Simulation summary

## wurtzite-derived Mg2PN3, boron at the phosphorus position, 1 of 6 replaced
GGA-PBEsol results
remark: doubtful: the moment doesn't fit the electron count, so bands are partly filled on this k-mesh
net spin magnetization integrated over the cell: 1.481 Bohr magnetons
highest spin magnetic moment among all atomic sites: 0.321 Bohr magnetons

## Cu2SrO3 [No. 65], scandium at the copper position, 1 of 12 replaced
DFT-LDA results
density of states within about 0.4 eV of the Fermi energy: 0.311 states/eV per atom

## L12 Rh3V, (311)-oriented surface, film 5.7 angstroms in thickness
GGA-PBEsol results
workfunction: 4.5 eV

## TaPt12In3 [P4/mmm], Ge substituting for In (site 1 of 2), 1 in 6
GGA-PBEsol results
ΔE_sub: 0.4 eV

## CsScS2 [P63/mmc]
PET-OMAD-S (machine-learned potential) results
volume: 25 Å3/atom

## RuMoGe, (11-20) film, thickness ≈ 8 Å, indices referred to the ordered cell
DFT-LDA results
workfunction: 5.0 eV

## HfNbCSn [P63mc]
HSE results
computed bandgap: 0.0 eV

## modified-fluorite RuO2, bromine at the oxygen position, 1 of 16 replaced
r²SCAN results
unit cell dimension a: 4.941 angstrom
mean dopant-site bond length (CN = 3): 2.235 angstrom
relative change in volume per atom: 6.366 %